Simulation summary

Formula & Symmetry & System & Method & Remark & Result \\
\hline
pair of bare Pt(111) and, as its reference, amorphous SiO$_2$ with 4.1 OH/nm² & - & initial uptake of MoCl5 after the inhibitor acetic acid (100 Pa; a full layer wherever it stays), precursor supplied at 10 Pa & transition-state theory on r2SCAN+rVV10 (no better than guessing on published processes) & this method missed its lab check on sticking probabilities; first steps on ideal surfaces, not a film's selectivity; one patch of a glass that a learned potential made; the limits are for a further step that takes 1 s or no time; the slab has a lower form; this approach missed its lab check on selectivity & minimum log10 ratio of the uptake rate on Pt(111) to that on SiO$_2$ at 250 °C -5.4; upper bound for the uptake rate on Pt(111) relative to that on SiO$_2$, as log10, at 250 °C 17.7 \\
gas-phase dissociative electron attachment e⁻ + CH2(SiMe3)2 → (CH3)2SiCH2Si(CH3)3⁻ + CH3 & - & parent molecule: bis(trimethylsilyl)methane & PBE0-D3(BJ)//ωB97X-D3(BJ) & not checked against measurements & thermochemical threshold at 0 K 2.89 eV \\
clean Ru(0001) surface & - & H2 adsorbed on a full inhibitor layer of ethanethiol (bound by EtSH → C2H5S* + ½ H2; 6.3 per nm²), 1.57 nm² surface unit cell & r2SCAN+rVV10 & this method missed its lab check on layers' densities and losses & ΔE$_{ads}$ for the molecularly adsorbed state (negative = stable) -0.04 eV \\
triclinic IrTe$_2$ & P$\bar{1}$ & structure optimized with r2SCAN, axes chosen so that c > b > a & LAK & without dispersion, so weakly bound layers or chains may lie too far apart & average carrier speed at the Fermi level 6.07 ×10⁵ m/s \\
amorphous InGaZnO4 of low density (5.53 g/cm³) & - & O atom (bonded to 2 In and 2 Ga; 2.98 Å from the defect) at interstitial H (charge +1; as a hydroxyl; nearest metals Ga at 2.4 Å, Ga at 2.5 Å, In at 2.7 Å, Ga at 2.8 Å and In at 3.5 Å) & HSE06 on r2SCAN geometries & such values missed their lab check; a learned potential made the glass & ¹⁷O C_Q -3.09 MHz \\
gas-phase reaction Si(nPr)(OMe)3 → Si(OMe)3 + nPr & - & - & ωB97M(2)//PBE0-D3(BJ) & - & bond strength as the dissociation enthalpy at T = 298 K 396.9 kJ mol⁻¹ \\
NH$_2$/NH-terminated amorphous Si$_3$N$_4$ (4.3 NH$_2$/nm², 4.3 NH/nm²) & - & RuO4 adsorbed on a full inhibitor layer of 1,2,4-triazole (bound by triazole + NH2* → C2H2N3* + NH3; 3.4 per nm²), less one molecule per cell,, 1.16 nm² surface unit cell & HSE06-D3(BJ)//r2SCAN+rVV10 & not checked against measurements; one patch of a glass that a learned potential made; the slab has a lower form & ΔE$_{ads}$ for the molecularly adsorbed state (negative = stable) -0.62 eV \\
gaseous CoCp(CO)(NH3) & - & name: ammine(carbonyl)(cyclopentadienyl)cobalt & binary-encounter-Bethe (BEB) theory on Hartree-Fock orbitals with an ωB97M-V threshold & not checked against measurements; Hartree-Fock's electronic state may differ from DFT's; a ground state's spin is unsure & rate coefficient for ionization by electron impact (Maxwell–Boltzmann distribution, k_BT_e = 2 eV) 1.3e-15 m³/s; rate coefficient for ionization by electron impact (Maxwell–Boltzmann distribution, k_BT_e = 3 eV) 6.3e-15 m³/s; rate coefficient for ionization by electron impact (Maxwell–Boltzmann distribution, k_BT_e = 5 eV) 3e-14 m³/s; rate coefficient for ionization by electron impact (Maxwell–Boltzmann distribution, k_BT_e = 10 eV) 1.4e-13 m³/s \\
the reaction Ni(tmeda)* + O* → Ni(CH3N(CH3)CH2CHN(CH3)CH3)* + OH* on Ni(111) & - & tmeda: tetramethylethylenediamine & r2SCAN+rVV10//rev-vdW-DF2 & this method puts whole depositions too far uphill & energy of reaction with all species adsorbed separately 0.69 eV \\
hafnon (HfSiO$_4$) & - & substitutional lanthanum on the silicon site (La$_{Si}$) & DD-RSH-CAM & a charge may not be stable; this method missed its lab check on levels & zero-phonon line for electron capture in charge state 0 5.57 eV; structural relaxation energy after a defect of charge 0 captures an electron 1.72 eV; mean energy of the phonons coupled to electron capture by a center of charge 0 91 meV; lower-bound Huang-Rhys factor for capture of an electron by the defect with charge 0 18.8; classical electron capture barrier for charge state 0 2.16 eV; luminescence band maximum for radiative capture of an electron by the defect with charge 0 3.85 eV \\
w-AlN & - & substitutional iridium on the aluminum site (Ir$_{Al}$) & HSE06 & spin-orbit coupling matters here, and is left out; less sure for a partly filled d or f shell; the host's gap may be too narrow & (+2/+1) double donor level above the valence band 1.56 eV; (+2/+1) double donor level below the conduction band 4.04 eV; (+1/0) donor level above the valence band 2.28 eV; (+1/0) donor level below the conduction band 3.32 eV; (0/-1) acceptor level above the valence band 3.19 eV; (0/-1) acceptor level below the conduction band 2.41 eV \\
the gas-phase ion-pair formation e⁻ + Co(OMe)2 → Co(OMe)⁻ + OCH3⁺ (rearranged) + e⁻ & - & - & B2GP-PLYP-D3(BJ)//ωB97X-D3(BJ) & not checked against measurements & thermochemical threshold at 0 K 9.95 eV \\